First-principles data

According to PET-MAD-S 1.6 (machine-learned potential), a (10-11) slab of MgAl<sub>4</sub> intermetallic (space group R-3m, #166) (10.1 Å slab) has a surface energy of 0.94 J/m².